Simulation summary

[harmonic transition-state theory on optB88-vdW//rev-vdW-DF2] reaction Ti(N(CH3)2)2(NH2)Cl* → Ti(N(CH3)2)2(NH2)* + Cl* on N/Ti-terminated TiN(100) (remark: the same calculation in rev-vdW-DF2 missed its lab check on barriers; a lower minimum than the products' lies just after the saddle): log10 of the backward rate constant in s⁻¹ (300 °C, per site at unit coverages) = 12.4
[harmonic transition-state theory on optB88-vdW//rev-vdW-DF2] reaction SiCl2SiCl3* → SiCl3* + SiCl2* on Si-terminated tetragonal MoSi2(112) precovered with 3.2 CH per nm², simulation cell of 1.24 nm² in the surface plane (remark: the same calculation in rev-vdW-DF2 missed its lab check on clean surfaces' barriers; the surface itself rearranges; the barrier may be too high, as the path starts above the reactants' lowest state): log10 of the backward rate constant in s⁻¹ (300 °C, per site at unit coverages) = -2.7
[harmonic transition-state theory on RPBE//rev-vdW-DF2] the reaction Al(CH3)3Cl* + Rh(PF3)2* → Rh(CH3)(PF3)2* + Al(CH3)2Cl* on Rh(111) (remark: a lower path, on which other bonds change too, may exist; only an estimate, as no saddle converged): log10 of the backward rate constant in s⁻¹ (300 °C, per site at unit coverages) = -2.6
[harmonic transition-state theory on RPBE//rev-vdW-DF2] the reaction B2* → 2 B* on Co/Si-terminated CoSi(100) (remark: the saddle has no imaginary mode on a rigid slab; a lower path, on which other bonds change too, may exist; the barrier may be far too high, as the path may not begin at the reactant's lowest pose): log10 of the backward rate constant in s⁻¹ (300 °C, per site at unit coverages) = 12.1
[harmonic transition-state theory on rev-vdW-DF2] the reaction Al(C2H5)3* → Al(C2H5)2* + C2H5* on Al-terminated Al3Ti(110) (remark: this method missed its lab check on barriers; it probably has a faster way to split; no saddle, as the path falls straight to the products; a reactant or product has no intact minimum; further bonds break past the saddle): log10 of the backward rate constant in s⁻¹ (300 °C, per site at unit coverages) = 9.8
[harmonic transition-state theory on RPBE//rev-vdW-DF2] dissociation step *Al(CH3)Br → *AlBr + *CH3 on the (110) facet of W (remark: the barrier may be far too high, as the path may not begin at the reactant's lowest pose; no saddle, as the path falls straight to the products): log10 of the backward rate constant in s⁻¹ (300 °C, per site at unit coverages) = 8.3
[harmonic transition-state theory on RPBE//rev-vdW-DF2] Al(CH3)3Cl* + TiCl3* -> Al(CH3)2Cl* + Ti(CH3)Cl3* on γ-TiAl(110) with Al termination (remark: the saddle is only one stage's, and another may be higher; DFT didn't follow the whole path): log10 of the backward rate constant in s⁻¹ (300 °C, per site at unit coverages) = 7.1
[harmonic transition-state theory on r²SCAN+rVV10//rev-vdW-DF2] CH* dissociation to C* and H* on the Al/Co termination of CoAl(110) (remark: the same calculation in rev-vdW-DF2 missed its lab check on barriers; a lower minimum than the products' lies just after the saddle; the slab's lower magnetic state isn't used): log10 of the backward rate constant in s⁻¹ (300 °C, per site at unit coverages) = 5.2
[harmonic transition-state theory on rev-vdW-DF2] H* + MoOCl4* → HCl* + MoOCl3* on Si-terminated Mo5Si3(110) (remark: this method missed its lab check on barriers; a bond is so stretched that an adsorbate may be little more than its pieces): log10 of the backward rate constant in s⁻¹ (300 °C, per site at unit coverages) = 0.2
[harmonic transition-state theory on rev-vdW-DF2] formation of cyclo[C(CH3)(Si)CHCHCHCH]* and Cl* from cyclo[C(CH3)(SiCl)CHCHCHCH]* on the Si termination of PtSi(011) (lattice constants b < a < c) (remark: this method missed its lab check on barriers): log10 of the backward rate constant in s⁻¹ (300 °C, per site at unit coverages) = 7.2
[harmonic transition-state theory on optB88-vdW//rev-vdW-DF2] reaction RhF* + H* → Rh* + HF* on Si-terminated MnP-type RhSi(011) (axes b < a < c) (remark: the same calculation in rev-vdW-DF2 missed its lab check on barriers; the saddle is only one stage's, and another may be higher; the barrier may be far too high, as the path may not begin at the reactant's lowest pose; the path may not begin at the reactant's pose; DFT didn't follow the whole path): log10 of the backward rate constant in s⁻¹ (300 °C, per site at unit coverages) = 10.0
[harmonic transition-state theory on r²SCAN+rVV10//rev-vdW-DF2] bond scission of adsorbed C2H5 that gives CH3* and CH2* on Si-terminated WSi2(112) with the tetragonal crystal structure (remark: the same calculation in rev-vdW-DF2 missed its lab check on barriers; the surface itself rearranges): log10 of the backward rate constant in s⁻¹ (300 °C, per site at unit coverages) = -11.3
[harmonic transition-state theory on RPBE//rev-vdW-DF2] reaction Mo(C6H6)2* → Mo(cyclo[CCHCHCHCHCH])(C6H6)* + H* on Mo(111): log10 of the backward rate constant in s⁻¹ (300 °C, per site at unit coverages) = -18.0, log10 of the reaction probability per collision from the gas (300 °C) = -9.7
[harmonic transition-state theory on r²SCAN+rVV10//rev-vdW-DF2] surface decomposition of SiBrI* to SiBr* + I* on the Si termination of TaSi2(10-12) (remark: the same calculation in rev-vdW-DF2 missed its lab check on barriers; the surface itself rearranges): log10 of the backward rate constant in s⁻¹ (300 °C, per site at unit coverages) = 3.7
[harmonic transition-state theory on RPBE//rev-vdW-DF2] H2* → 2 H* on O-precovered Ir(111) (9.7 O/nm²), simulation cell of 1.03 nm² in the surface plane (remark: the layer rearranges into a higher form than its reference, and a lower one may exist; the barrier may be too high, as the path starts above the reactants' lowest state; a stray imaginary mode, so a lower structure may lie near; the search may have missed a lower arrangement of the layer; DFT didn't follow the whole path): log10 of the backward rate constant in s⁻¹ (300 °C, per site at unit coverages) = 12.5
[harmonic transition-state theory on r²SCAN+rVV10//rev-vdW-DF2] surface reaction Mo(NH2)(OH)(ads) + H(ads) → Mo(NH2)(ads) + H2O(ads) on Mo/N-terminated β-Mo2N(001) (remark: the same calculation in rev-vdW-DF2 missed its lab check on barriers; a much lower path may exist): log10 of the backward rate constant in s⁻¹ (300 °C, per site at unit coverages) = 8.2
[harmonic transition-state theory on r²SCAN+rVV10//rev-vdW-DF2] conversion of surface-bound SiI2N(C(CH3)(NCH(CH3)2))(CH(CH3)2) to surface-bound SiIN(C(CH3)(NCH(CH3)2))(CH(CH3)2) plus one iodine adatom on the nickel/silicon-terminated (111) face of NiSi (remark: the same calculation in rev-vdW-DF2 missed its lab check on barriers; the surface itself rearranges; the saddle has no imaginary mode on a rigid slab; close to its periodic image, so may depend on the cell's size): log10 of the backward rate constant in s⁻¹ (300 °C, per site at unit coverages) = 4.4
[harmonic transition-state theory on RPBE//rev-vdW-DF2] splitting of CH3NC(CH3)NC* into CH3CNCH3* + CN* on the mixed aluminum/rhodium-terminated RhAl(110) surface (remark: a lower minimum than the products' lies just after the saddle): log10 of the backward rate constant in s⁻¹ (300 °C, per site at unit coverages) = 2.2
[harmonic transition-state theory on RPBE//rev-vdW-DF2] the reaction SiH3Cl* → SiH3* + Cl* on Si-terminated CoSi2(111) precovered with 16.1 Si per nm², 1.12 nm² cell: log10 of the backward rate constant in s⁻¹ (300 °C, per site at unit coverages) = -3.1, log10 of the reaction probability per collision from the gas (300 °C) = -13.0
[harmonic transition-state theory on r²SCAN+rVV10//rev-vdW-DF2] reaction CCHC* → CHC* + C* on Si-terminated HfSi(210) (axes b < c < a) (remark: the same calculation in rev-vdW-DF2 missed its lab check on barriers; the surface itself rearranges): log10 of the backward rate constant in s⁻¹ (300 °C, per site at unit coverages) = 4.8
[harmonic transition-state theory on r²SCAN+rVV10//rev-vdW-DF2] the reaction RuCl(CO)* → RuCl* + CO* on Al-terminated RuAl(100) precovered with 5.6 I per nm², 1.07 nm² cell (remark: the same calculation in rev-vdW-DF2 missed its lab check on clean surfaces' barriers; the surface itself rearranges; the barrier may be too high, as the path starts above the reactants' lowest state; the saddle has no imaginary mode on a rigid slab): log10 of the backward rate constant in s⁻¹ (300 °C, per site at unit coverages) = 5.0
[harmonic transition-state theory on RPBE//rev-vdW-DF2] the reaction SiI2* → SiI* + I* on Si-terminated C49-TiSi2(021) (axes a < c < b) (remark: the saddle has no imaginary mode on a rigid slab): log10 of the backward rate constant in s⁻¹ (300 °C, per site at unit coverages) = 3.8, log10 of the reaction probability per collision from the gas (300 °C) = 0.0
[harmonic transition-state theory on RPBE//rev-vdW-DF2] reaction Ru(acac)3* + H* → Ru(acac)2* + Hacac* on Ru(0001), Hacac: acetylacetone (enol), acac: acetylacetonate (remark: only an estimate, as no saddle converged): log10 of the backward rate constant in s⁻¹ (300 °C, per site at unit coverages) = 5.8
[harmonic transition-state theory on r²SCAN+rVV10//rev-vdW-DF2] the reaction Ni(tmeda)(CH3)Cl* → Ni(tmeda)Cl* + CH3* on Al/Ni-terminated NiAl(110), tmeda: tetramethylethylenediamine (remark: the same calculation in rev-vdW-DF2 missed its lab check on barriers; the saddle has no imaginary mode on a rigid slab): log10 of the backward rate constant in s⁻¹ (300 °C, per site at unit coverages) = 5.7